First-principles data

At the DFT (PBEsol) level, CuGa3Sb2Te2 (space group P-4m2) (remark: without LO-TO splitting) shows a highest optical phonon frequency at Γ of 225 cm⁻¹.

According to DFT (PBEsol), Al₆CoLa (space group P4/mmm, No. 123) has a bulk modulus of 91 GPa.

At the Stillinger-Weber (force field) level, ordered Cd₀.₂₅Zn₀.₇₅Se₀.₅Te₀.₅ (space group R3m, No. 160) shows a lowest optical phonon frequency at Γ (imaginary shown as negative) of 44.37 cm⁻¹.

At the PET-MAD-S 1.6 (machine-learned potential) level, CaO₂ (space group C2/c, No. 15) shows an atomic volume of 12 Å3/atom.

At the PET-OMAD-S+D3(BJ) (machine-learned potential) level, ordered AlSb₀.₆₂₅As₀.₃₇₅ (space group R3, No. 146) shows a bulk modulus of 58 GPa.

According to DFT (PBEsol), Pt₂AsTe (space group P6̄m2, No. 187) has a lowest optical phonon frequency at Γ (imaginary shown as negative) of 43.07 cm⁻¹.

According to PET-OMat-S (machine-learned potential), ordered GaAs₀.₂₅Sb₀.₇₅ (space group P3m1, No. 156) has an atomic volume of 28 Å3/atom.

At the DFT (PBEsol) level, ordered CsSnBr₂Cl₀.₅I₀.₅ (space group Amm2, No. 38) shows a hole eff. mass (directional harmonic avg.) of 0.074 m_0, a Hill shear modulus of 7.22 GPa, a Young's modulus (Voigt–Reuss–Hill average) of 19.32 GPa, a maximum zone-centre phonon frequency ω_max of the modelled cell of 162.2 cm⁻¹, an isotropic Poisson ratio (VRH) of 0.338 and a polycrystalline longitudinal sound velocity of 2.624 km s⁻¹.

According to RS-DDH, Al₃BN₄ (space group P4̄3m, No. 215) (pressure: 6 GPa) has a calculated smallest valence-to-conduction band gap at the same k-point of 5.187 eV.

At the MACE-MPA-0 (machine-learned potential) level, Al₃Ru₂ (space group P3̄m1, No. 164) shows an E_f of -0.4 eV per atom.

According to DFT (r2SCAN), TlGaMgSe₂Te₂ (space group C2, No. 5) has an atomic volume of 31 Å3/atom.

At the hybrid DFT (HSE06) level, SnKFI₂ (space group P2₁/m, No. 11) shows a calculated band-gap energy of 3.2 eV.

According to hybrid DFT (HSE06), InIrZrMg (space group F4̄3m, No. 216) (+3% biaxial strain parallel to (001), zero out-of-plane strain) has a calculated band-gap energy of 0.9 eV.

When Ga2O (phase not stated) is measured, the formation enthalpy is -85 kcal/mol (298 K). According to MACE-MPA-0 (machine-learned potential), Ga₂O (space group P6₃mc, No. 186) has an E_f of -0.9 eV per atom.

According to GAM, Ba2SrMg2Bi4 (space group C2/m) (remark: doubtful: it relaxed to a cell whose proportions differ from the given one's by over 8%) has an E_f of -0.4 eV per atom.

According to r2SCAN+D4, CdCa₂Te₂S (space group Immm, No. 71) (at the lattice parameters of Ca₂MgTe₂S) has an ε∞ (isotropic average) of 6.745 and an orientationally averaged refractive index in the long-wavelength limit of 2.597.